Computed values

According to PBE0-D3(BJ)/SMD//B3LYP-D4, Si-H scission by HF (aq., Si(GeH₃)(OH)₂-H cluster for SiGe) (microsolvated by 3 extra waters, 1 mol/L etchant, associative route, not the most favorable path found) (remark: this method missed its lab check; a structure keeps a stray imaginary mode) has a Gibbs energy barrier at 25 °C (largest rise from the reactants or any minimum reached first) of 65.9 kJ/mol. At the LC-ωPBE-D3(BJ)/SMD//B3LYP-D4 level, the OH⁻-induced splitting of the Si–N bond of the water-solvated silicon nitride cluster Si(NH₂)₂F-NHSiH₃ (microsolvated by 2 extra waters, 1 mol/L etchant, associative route, not the most favorable path found) (remark: this method missed its lab check; ωB97M-V's Si-N barriers are far below those from measured etch rates) shows a Gibbs energy barrier at 25 °C (largest rise from the reactants or any minimum reached first) of 57.3 kJ/mol. According to LC-ωPBE-D3(BJ)/SMD//B3LYP-D4, the aqueous cleavage of the Si-H bond of Si(GeH3)(OH)2-H (a cluster model of SiGe) by OH⁻ (3 further explicit waters, etchant at 1 mol/L, associative path) (remark: this method missed its lab check) has a Gibbs energy barrier at 25 °C (largest rise from the reactants or any minimum reached first) of 49.6 kJ/mol and a log10 of the Eyring rate per bond in s⁻¹ (25 °C, 1 mol/L of etchant) of 4.1. At the r²SCAN-D4/SMD//B3LYP-D4 level, the aqueous cleavage of the Ti-N bond of Ti(NH2)3-NHTi(NH2)3 (a cluster model of a nitrogen-rich nitride of Ti) by HF with H3O⁺ (3 extra explicit H2O, [preassociated etchant] = 1 M, via initial coordination of the entering group to the metal) (remark: this method missed its lab check; the vibrations don't confirm a saddle; a lower path may exist; the metal has fewer neighbors than in many solids, so may react far more easily than its film; the metal may hold too few waters; ωB97M-V's barriers on metals are below measured ones; forms with a further bridge, which can be much lower, were left out) shows a Gibbs energy barrier at 25 °C (largest rise from the reactants or any minimum reached first) of 117.9 kJ/mol and a log10 of the Eyring rate per bond in s⁻¹ (25 °C, 1 mol/L of preassociated etchant) of -7.9. At the PBE0-D3(BJ)/SMD//B3LYP-D4 level, the aqueous cleavage of the Si-O bond of Si(OSi(OH)3)2(OH)-OSi(OH)3 (a cluster model of SiO2) by acid hydrolysis with H3O⁺ (3 further explicit waters, etchant at 1 mol/L, an alternative to the lowest path found, direct path with no adduct) (remark: this method missed its lab check; probably too high, as the hydronium must stay beside the bond) shows a Gibbs energy barrier at 25 °C (largest rise from the reactants or any minimum reached first) of 101.2 kJ/mol. According to ωB97M-V/C-PCM//B3LYP-D4, the aqueous-phase H₂O₂ oxidation of the Si-Si bond in a SiH₂(OH)-Si(GeH₃)₃ cluster representing SiGe (3 additional explicit waters, etchant concentration 1 mol L⁻¹, via a stepwise oxidation mechanism, not the lowest route located) (remark: this method missed its lab check) has a Gibbs energy barrier at 25 °C (largest rise from the reactants or any minimum reached first) of 93.4 kJ/mol. At the PBE0-D3(BJ)/SMD//B3LYP-D4 level, the aqueous oxidation of the Si-C bond of Si(OH)3-CH2SiH3 (a cluster model of SiC or SiCO) by H2O2 with F⁻ (extra explicit H2O: 3, etchant: 1 M and preassociated, oxidation: multistep) (remark: this method missed its lab check) shows a Gibbs energy barrier at 25 °C (largest rise from the reactants or any minimum reached first) of 147.5 kJ/mol and a log10 of the Eyring rate per bond in s⁻¹ (25 °C, 1 mol/L of preassociated etchant) of -13.1. According to LC-ωPBE-D3(BJ)/SMD//B3LYP-D4, the rupture of the Si–N linkage of Si(NH₂)₃–NHSiH₃ (a molecular model of silicon nitride) by HF and H₃O⁺ acting together in water (reactants plus 3 explicit H2O, preformed etchant complex conc. 1 M, associative mechanism) (remark: this method missed its lab check; probably overstates the barrier, as another protonated group would leave first; another path, with a much lower barrier, may be taken instead; ωB97M-V's Si-N barriers are far below those from measured etch rates) has a Gibbs energy barrier at 25 °C (largest rise from the reactants or any minimum reached first) of 60.6 kJ/mol and a log10 of the Eyring rate per bond in s⁻¹ (25 °C, 1 mol/L of preassociated etchant) of 2.2. At the r²SCAN-D4/SMD//B3LYP-D4 level, the aqueous cleavage of the Si-H bond of Si(SiH3)3-H (a cluster model of silicon) by two HF (3 further explicit waters, etchant at 1 mol/L, its parts already together, direct path with no adduct) (remark: this method missed its lab check) shows a Gibbs energy barrier at 25 °C (largest rise from the reactants or any minimum reached first) of 89.9 kJ/mol and a log10 of the Eyring rate per bond in s⁻¹ (25 °C, 1 mol/L of preassociated etchant) of -3.0. At the LC-ωPBE-D3(BJ)/SMD//B3LYP-D4 level, the acid hydrolysis of the Si–C bond in Si(OH)₃-CH₂CH₂SiH₃ (a cluster model of SiC or SiCO) by H₃O⁺ in aqueous solution (extra explicit waters: 3, etchant: 1 M, mechanism: direct (no adduct), path: alternative to the lowest found) (remark: this method missed its lab check; probably too high, as the hydronium must stay beside the bond) shows a Gibbs energy barrier at 25 °C (largest rise from the reactants or any minimum reached first) of 211.4 kJ/mol. At the r²SCAN-D4/SMD//B3LYP-D4 level, Ge(OH)₃–OGe(OH)₃ + H2O (aqueous Ge–O cleavage assisted by NH₃, GeO₂ cluster model) (extra explicit waters: 3, etchant: 1 M, mechanism: associative) (remark: this method missed its lab check) shows a Gibbs energy barrier at 25 °C (largest rise from the reactants or any minimum reached first) of 28.0 kJ/mol and a log10 of the Eyring rate per bond in s⁻¹ (25 °C, 1 mol/L of etchant) of 7.9. At the LC-ωPBE-D3(BJ)/SMD//B3LYP-D4 level, the cleavage of the Si-N bond in Si(NH₂)₃-NH₂ (Si3N4 cluster model) by aqueous HF in the presence of H₃PO₄ (1 M pre-complexed etchant, +3 explicit H2O, associative route, alternative to the lowest route found) (remark: this method missed its lab check; ωB97M-V's Si-N barriers are far below those from measured etch rates) shows a Gibbs energy barrier at 25 °C (largest rise from the reactants or any minimum reached first) of 115.2 kJ/mol.